Simulation summary

PBE0-D3(BJ)//ωB97X-D3(BJ) run on gas-phase dissociative ionization e⁻ + SbCl2(SMe) → SbCl2 + SMe⁺ + 2 e⁻ (remark: not checked against measurements) finished: 0 K thermochemical limit for the reaction = 11.63 eV
r2SCAN run on amorphous Ga-Zn-O with Ga:Zn = 1:1, O atom (neighbours Ga at 1.84 Å (which has 4 O), Zn at 1.92 Å (4 O), Zn at 2.10 Å (4 O), Zn at 2.21 Å (4 O); 2.52 Å from the defect) at interstitial H (charge -1; as H on metal; nearest metals Zn at 1.7 Å, Zn at 1.8 Å, Ga at 2.5 Å, Zn at 3.1 Å and Ga at 3.3 Å) (remark: such values missed their lab check; a learned potential made the glass; usually not the lowest form at this charge) finished: ¹⁷O quadrupole coupling C_Q (eQV_zz/h) = -4.23 MHz, electric field gradient asymmetry parameter = 0.26
r2SCAN run on extra Mg atom in porous OSG (SiCOH) with CH3:Si = 2:3, charge +1, mean over cells' lowest sites (remark: this method missed its lab check; the glass is a bond-switching model) finished: nearest-neighbour distance from Mg = 2.13 Å
LAK on r2SCAN geometries run on InGaZnO4 quenched into the amorphous state at 270 K ps⁻¹, In atom (bonded to 5 O and 1 H; to 6 O without the defect; 2.31 Å from the defect) at an O vacancy holding two H (charge 0; as two H on metals; the missing O was bonded to 2 In, 1 Ga and 1 Zn; nearest metals Ga at 1.8 Å, In at 2.2 Å, In at 2.3 Å, Zn at 2.3 Å and In at 3.6 Å) (remark: such values missed their lab check, which had only other elements; a learned potential made the glass) finished: ¹¹⁵In C_Q = 222 MHz
r2SCAN+rVV10 run on clean (110)-oriented NiAl surface, N atom (bonded to H, N and C) of intact adsorbed benzotriazole, coverage 1.08 per nm² finished: r(N-H) = 1.01 Å, d(N–N) = 1.35 Å, r(N-C) = 1.37 Å, height relative to the topmost heavy atom of the surface before adsorption = 2.9 Å
HSE06 run on interstitial H in amorphous In-Ga-Zn oxide (In:Ga:Zn = 3:1:2), mean over 4 sites with 1 In + 1 Ga around the site (remark: a learned potential made the glass; not checked against measurements; in r2SCAN it would probably ionise first at some sites) finished: lowest saddle-point energy relative to the initial site for one H hop between metals, q = -1 = 0.69 eV
LAK on r2SCAN geometries run on amorphous indium gallium zinc oxide with an atomic ratio of In:Ga:Zn = 1:1:4, O atom (neighbours Ga at 1.85 Å (which has 4 O), Ga at 1.85 Å (3 O), Zn at 1.98 Å (5 O); 3.0 Å from the defect) at an O vacancy (charge +1; the missing O was bonded to 1 Ga and 2 Zn; nearest metals Ga at 1.8 Å, Zn at 2.0 Å, Zn at 2.3 Å, Zn at 3.1 Å and Zn at 3.1 Å) (remark: a learned potential made the glass; this form is never the stable one in HSE06) finished: integrated s spin density within the atom's PAW sphere = 0.005 electrons, α minus β p-electron population in the atom's PAW sphere = 0.047 electrons
LAK + defect scattering theory run on cubic AlIr in Pm-3m, antisite Al on the Ir sublattice (remark: not checked against measurements; spin-orbit coupling would change it) finished: residual resistivity per atomic percent in the dilute limit = 9.72 μΩ cm per at.%
r2SCAN run on amorphous In-Ga-Zn oxide (In:Ga:Zn = 3:1:1), O atom (bonded to 3 In and 1 Zn; 3.00 Å from the defect) at interstitial H (charge -1; as H on metal; nearest metals Zn at 1.7 Å, In at 1.9 Å, Zn at 2.5 Å, Ga at 3.0 Å and In at 3.1 Å) (remark: not checked against measurements; a learned potential made the glass; usually not the lowest form at this charge; without the cell's charged background, about 0.2 eV higher per unit of positive charge; with the core hole its sign may differ) finished: initial-state chemical shift of the O 1s binding energy from its mean in the defect-free film = 0.00 eV, initial-state ΔBE(O 1s) vs. the same atom without the defect = -0.21 eV
HSE06 run on YAG (Al5Y3O12) in Ia-3d, Zr dopant on an Al site, on the 16a site with 6 O neighbours at a mean 1.92 Å finished: shortest Zr–O separation, defect charge +1 = 2.06 Å, displacement of Zr from the lattice site in charge state +1 = 0.00 Å, shortest Zr–O separation, defect charge 0 = 2.05 Å, displacement of Zr from the lattice site in charge state 0 = 0.10 Å, shortest Zr–O separation, defect charge -1 = 2.04 Å, displacement of Zr from the lattice site in charge state -1 = 0.20 Å
HISS run on monoclinic HfO2 in P21/c, interstitial C, net spin 0 μB at charge +4 and 1 μB at charge +3, in a metastable form at charge +3 (remark: one charge is never the lowest (negative U); such values missed their lab check) finished: Franck–Condon shift dFC in charge state +4, from the geometry of charge state +3 = 1.36 eV, Huang–Rhys factor in charge state +4, starting from the geometry of charge state +3 = 41, accepting-mode phonon energy ħΩ for charge state +4, along the +4/+3 configuration coordinate = 29 meV, Franck–Condon shift dFC in charge state +3, from the geometry of charge state +4 = 1.09 eV, Huang–Rhys factor in charge state +3, starting from the geometry of charge state +4 = 32, accepting-mode phonon energy ħΩ for charge state +3, along the +4/+3 configuration coordinate = 28 meV
ωB97X-D3(BJ) run on transition state for HfI4 + Si(OH)(CH3)(OSiH3)2 → Hf(OSi(CH3)(OSiH3)2)I3 + HI in the gas phase, singlet path; second reactant: a molecular model of a silanol beside a methyl; surface modeled: a low-k organosilicate (remark: another of the model's groups binds in the highest saddle, which may lie too low) finished: length of the Hf-I bond being cleaved = 3.03 Å, Hf-I Mayer bond order (breaking bond) = 0.52, length of the H-O bond being cleaved = 1.52 Å, H-O Mayer bond order (breaking bond) = 0.14, forming Hf–O bond length = 2.03 Å, Mayer bond order between the bond-forming Hf and O atoms = 0.79
rev-vdW-DF2 run on F* on Mo(110) with 6.2 pre-adsorbed I* per nm², 1.12 nm² cell finished: smallest bond length between F of the adsorbate and Mo of the surface = 2.10 Å
HSE06-D3(BJ)//r2SCAN+rVV10 run on MnCl2(10-14), reaction Mn* + 2 Cl* + PMe3(g) → Mn vacancy + MnCl2(PMe3)(g) at a top Mn atom (originally bonded to 5 Cl), 1.58 nm² cell (remark: not checked against measurements) finished: overall reaction energy per atom removed = 1.84 eV
PBEsol run on cubic ZrN in Fm-3m, C randomly substituted for N, 2.9 per 100 lattice sites, or 6% of the N sites finished: volumetric mass density = 7.36 g/cm³, relative volume difference from the pristine crystal with the same number of sites (uncertain by 0.5 percentage points or more) = 0.4 %
ωB97M-V//ωB97X-D3(BJ) run on the gas-phase dissociation SiCl2(AsH3)⁺ → SiCl(AsH3)⁺ + Cl (remark: not checked against measurements) finished: energy of dissociation at 0 K = 2.73 eV
r2SCAN+rVV10//rev-vdW-DF2 run on dmbd adsorbed on Ru(10-11), dmbd: 2,3-dimethylbutadiene (remark: the same calculation in rev-vdW-DF2 missed its lab check) finished: E_ads (negative if bound) = -3.13 eV, formation energy ΔEf with respect to gaseous CH4 and H2 = 3.38 eV
transition-state theory on rev-vdW-DF2//r2SCAN+rVV10 run on amorphous Al2O3 with 7.2 OH per nm², reaction O-H* + PCl3 → O-PCl2* + HCl, 1.11 nm² cell, gas at 10 Pa (remark: this method missed its lab check on sticking probabilities; a lower path may exist; includes a surface proton's move; one patch of a glass that a learned potential made; other bonds change too; the slab has a lower form) finished: Arrhenius activation energy of the surface reaction starting from the adsorbed state at 250 °C = 0.80 eV, log10(k/s⁻¹) from the adsorbed state at 250 °C = 4.3
r2SCAN run on amorphous Ga-Zn oxide (Ga:Zn = 1:5), Zn atom (bonded to 4 O; 3.75 Å from the defect) at interstitial H (charge -1; as a hydroxyl; nearest metals Zn at 2.4 Å, Zn at 2.4 Å, Zn at 2.6 Å, Zn at 2.6 Å and Zn at 3.3 Å) (remark: not checked against measurements; a learned potential made the glass; it may ionize in a larger cell; metals trap two of the electrons, and in HSE06 such forms are almost never as stable as charge +1; includes a lasting rearrangement of the glass; without the cell's charged background, about 0.2 eV higher per unit of positive charge; with the core hole its sign may differ) finished: initial-state chemical shift of the Zn 1s binding energy from its mean in the defect-free film = -0.48 eV, initial-state ΔBE(Zn 1s) vs. the same atom without the defect = 0.00 eV
CCSD(T)//ωB97X-D3(BJ) run on gas-phase electron-impact dissociative ionization MnOBr + e⁻ → Br⁺ + MnO + 2e⁻ (remark: not checked against measurements) finished: 0 K thermochemical limit for the reaction = 14.79 eV
HSE06 run on C in Fd-3m, Ru on C's site, net spin 1 μB at charge +1 and 0 μB at charge 0 (remark: such values missed their lab check) finished: Franck–Condon shift dFC in charge state +1, from the geometry of charge state 0 = 0.05 eV, Huang–Rhys factor in charge state +1, starting from the geometry of charge state 0 = 0.57, accepting-mode phonon energy ħΩ for charge state +1, along the +1/0 configuration coordinate = 93 meV, Franck–Condon shift dFC in charge state 0, from the geometry of charge state +1 = 0.06 eV, Huang–Rhys factor in charge state 0, starting from the geometry of charge state +1 = 0.61, accepting-mode phonon energy ħΩ for charge state 0, along the +1/0 configuration coordinate = 101 meV
r2SCAN run on amorphous In-Ga-O with In:Ga = 1:5, Ga atom (neighbours O at 1.83, 1.84 and 1.93 Å; H at 1.63 Å; nearest metal In at 2.93 Å; 1.63 Å from the defect) at an O vacancy holding one H (charge 0; as H on metal; the missing O was bonded to 1 In and 2 Ga; nearest metals In at 1.9 Å, Ga at 2.0 Å, Ga at 2.3 Å, Ga at 3.2 Å and Ga at 3.6 Å) (remark: a learned potential made the glass; this form is never the stable one in HSE06) finished: integrated s spin density within the atom's PAW sphere = 0.025 electrons, α minus β p-electron population in the atom's PAW sphere = 0.040 electrons, on-site d spin population (PAW sphere) = 0.008 electrons
r2SCAN run on amorphous indium gallium zinc oxide with an atomic ratio of In:Ga:Zn = 10:1:1, In atom (with a share of the trapped electrons; neighbours O at 2.07, 2.11 and 2.13 Å; nearest metal In at 3.17 Å; 3.86 Å from the defect) at an O vacancy holding one H (charge -1; as H on metal; the missing O was bonded to 3 In; nearest metals In at 2.1 Å, In at 2.1 Å, In at 3.1 Å, In at 3.6 Å and Ga at 3.7 Å) (remark: not checked against measurements; a learned potential made the glass; it may ionize in a larger cell; metals trap two of the electrons, and in HSE06 such forms are almost never as stable as charge +1; includes a lasting rearrangement of the glass; without the cell's charged background, about 0.2 eV higher per unit of positive charge; with the core hole its sign may differ) finished: initial-state chemical shift of the In 1s binding energy from its mean in the defect-free film = 0.39 eV, initial-state ΔBE(In 1s) vs. the same atom without the defect = 0.28 eV
CCSD(T)//ωB97X-D3(BJ) run on gas-phase dissociative ionization e⁻ + Zr(vinyl)Cl3 → ZrCl3 + C2H3⁺ + 2 e⁻ (remark: not checked against measurements) finished: 0 K thermochemical limit for the reaction = 12.02 eV